Calculated properties

crystal, system, theory, remark, ⁶⁷Zn NQCC (C_Q) [MHz], asymmetry η_Q of the quadrupole coupling tensor
a-InGaZnO4 model prepared by cooling at 270 K/ps, "Zn atom (with a share of the trapped electrons; neighbours O at 1.84 and 1.98 Å; nearest metal Ga at 2.45 Å; 1.33 Å from the defect) at an O vacancy (charge 0; the missing O was bonded to 1 In, 1 Ga and 1 Zn; nearest metals Zn at 1.3 Å, Ga at 2.0 Å, In at 2.4 Å, Ga at 3.2 Å and Ga at 3.5 Å)", HSE06 on r²SCAN geometries, such values missed their lab check; a learned potential made the glass, 47.8, 0.66